Janus SnSSe (P3m1), +0.5% biaxial strain in the (0001) plane
functional: r2SCAN+D3(BJ)
elastic strain energy: 0.540 meV per atom
mean in-plane normal stress in the tension-positive convention: 0.729 GPa